Computed values

the gas-phase dissociative ionization e⁻ + CH3CF2CH3 → CH3CF2⁺ + CH3 + 2 e⁻ (parent molecule: 2,2-difluoropropane) was studied in B2GP-PLYP-D3(BJ)//ωB97X-D3(BJ) (remark: this method's mean absolute error is over its lab check's limit), where its 0 K thermochemical limit for the reaction equals 11.71 eV.